Calculated properties

Within DFT-PBEsol, O-site Cl (Cl_O) (site 2 of 3) in As1 Li2 Na1 O4 [Pmn21] (substituted fraction x = 1/16) is found to have a substitution energy of 2.8 eV.
Os-site Rh (Rh_Os) (site 2 of 2) in osmium disilicide [Cmce] (substituted fraction x = 1/8) was studied in DFT-PBEsol, where its substitution energy equals 0.4 eV.
Au-site Pt (Pt_Au) in Au1 Cu1 In2 Te4 [I-4] (substituted fraction x = 1/5) was studied in r2SCAN+SOC (remark: doubtful: it includes the strain energy of another functional's geometry), where its substitution energy equals 0.5 eV.
Within hybrid DFT (HSE06), In substituting for Ag (next to 7 Ag and 6 Cu) in Ag5Cu3 [Pmm2] (1 in 20) is found to have a substitution energy of -0.4 eV.
Mg-site Mo (Mo_Mg) in magnesium dicarbide [P42/mnm] (substituted fraction x = 1/16) was studied in hybrid DFT (HSE06) (remark: doubtful: it includes the strain energy of another functional's geometry), where its substitution energy equals 1.9 eV.
Zr substituting for Ca in CaAgZn4 [F-43m] (1 in 4) was studied in DFT-PBEsol (remark: doubtful), where its substitution energy equals 0.3 eV.
Within SOGGA11, Sn-site As (As_Sn) in Sn1 Te3 [P4/mmm] (substituted fraction x = 1/8) (remark: doubtful: it includes the strain energy of another functional's geometry) is found to have a substitution energy of 1.2 eV.
Zn-site In (In_Zn) in Sb3 Ti2 Zn1 [P-4m2] (substituted fraction x = 1/4) was studied in hybrid DFT (HSE06), where its substitution energy equals 0.5 eV.
Ir-site Cu (Cu_Ir) in Al4 Ir1 Ni2 Ru1 [R-3m] (substituted fraction x = 1/4) was studied in r2SCAN+SOC, where its substitution energy equals 1.3 eV.
Si substituting for C (next to 3 Nb and 3 V) in TaNb4VC3 [P3m1] (1 in 12) was studied in DFT-PBEsol, where its substitution energy equals 2.6 eV.
Within DFT (r2SCAN), Cu-site Sc (Sc_Cu) in chalcopyrite copper aluminium diselenide [I-42d] (substituted fraction x = 1/8) is found to have a substitution energy of 0.5 eV.
Mg-site Zn (Zn_Mg) in F6 Mg1 Mn1 Rb2 [P4/mmm] (substituted fraction x = 1/4) was studied in hybrid DFT (HSE06) (remark: not the ground state; doubtful: it includes the strain energy of another functional's geometry), where its substitution energy equals 3.5 eV.
Cu-site In (In_Cu) in As1 Cu3 S4 [P-43m] (substituted fraction x = 1/12) was studied in OFR2 (remark: doubtful: it includes the strain energy of another functional's geometry), where its substitution energy equals -0.2 eV.
Mg-site Rh (Rh_Mg) in chalcopyrite magnesium silicon diphosphide (substituted fraction x = 1/16) was studied in DFT-PBEsol, where its substitution energy equals 1.6 eV.
Within r2SCAN+D3(BJ), Ga-site Cr (Cr_Ga) (site 1 of 2) in gamma-gallium(II) selenide (substituted fraction x = 1/14) is found to have a substitution energy of 1.6 eV.
N substituting for O (site 3 of 4) in Bi2Fe4O9 [Pbam] (1 in 18) was studied in DFT-PBEsol (remark: not the ground state; doubtful: the cells may be in different spin or electronic states, so their differences needn't come from the stated change), where its substitution energy equals 2.0 eV.
Sb-site Pb (Pb_Sb) (11-fold site) in Ru3 Sb2 Ti2 [R3m] (substituted fraction x = 1/14) was studied in hybrid DFT (HSE06) (remark: doubtful: it includes the strain energy of another functional's geometry), where its substitution energy equals 1.8 eV.
Within DFT-PBEsol, a substitutional Ir dopant (Ir_Ru) in ruthenium metal (substituted fraction x = 1/36) is found to have a substitution energy of -0.2 eV.
Within DFT-PBEsol, Mn-site Mg (Mg_Mn) in Ag1 Mn1 Se2 [R3m] (substituted fraction x = 1/7) (remark: not the ground state) is found to have a substitution energy of -1.6 eV.
Na substituting for Sr in SrHg3 [P63/mmc] (1 in 6) was studied in r2SCAN+rVV10 (remark: doubtful: it includes the strain energy of another functional's geometry), where its substitution energy equals 1.0 eV.
Mo-site Ga (Ga_Mo) in α-molybdenum diboride [P6/mmm] (substituted fraction x = 1/8) was studied in PET-MAD-S 1.6 (machine-learned potential), where its substitution energy equals 2.3 eV.
Se substituting for Te in AgInTe2 [I-42d] (1 in 16) was studied in DFT (r2SCAN), where its substitution energy equals -0.3 eV.
Te-site Br (Br_Te) in Hg1 Se3 Te1 Zn3 [P3m1] (substituted fraction x = 1/4) was studied in hybrid DFT (HSE06) (remark: doubtful: it includes the strain energy of another functional's geometry), where its substitution energy equals 0.1 eV.
Within hybrid DFT (HSE06), Ti-site Mn (Mn_Ti) (site 1 of 4) in Mo3 Ti5 [Pmm2] (substituted fraction x = 1/20) is found to have a substitution energy of 2.0 eV.
Sb-site Sn (Sn_Sb) in C2 P1 Sb1 Ti4 [P-6m2] (substituted fraction x = 1/4) was studied in vdW-DF3-opt1 (remark: doubtful: it includes the strain energy of another functional's geometry), where its substitution energy equals -0.3 eV.
Within DFT-PBEsol, Sr-site Ba (Ba_Sr) (site 3 of 3) in Au4 Ge1 Sr5 [P4/mmm] (substituted fraction x = 1/20) is found to have a substitution energy of 0.1 eV.
Cu substituting for Be (site 2 of 2) in Be2SnSiAs4 [I-4] (1 in 10) was studied in PBEsol+D3(BJ) (remark: doubtful: it includes the strain energy of another functional's geometry), where its substitution energy equals 1.1 eV.
Au-site As (As_Au) in L12-ordered Au3Cu (substituted fraction x = 1/24) was studied in DFT-PBEsol, where its substitution energy equals 0.7 eV.
Within DFT (LDA), O-site N (N_O) (site 8 of 9) in aluminium oxide [Pm] (substituted fraction x = 1/18) (remark: doubtful: it includes the strain energy of another functional's geometry) is found to have a substitution energy of 5.4 eV.
Cu-site Ag (Ag_Cu) in Ca2 Cu1 La1 [P4mm] (substituted fraction x = 1/8) was studied in hybrid DFT (HSE06), where its substitution energy equals -0.3 eV.
Within r2SCAN+rVV10, C-site B (B_C) (next to 1 Al) in Al1 C3 Y3 [Pmma] (substituted fraction x = 1/12) (remark: doubtful: it includes the strain energy of another functional's geometry) is found to have a substitution energy of 1.1 eV.
Sb-site Bi (Bi_Sb) in Ga2 Sb1 Y1 [P4/mmm] (substituted fraction x = 1/8) was studied in r2SCAN-L, where its substitution energy equals 0.4 eV.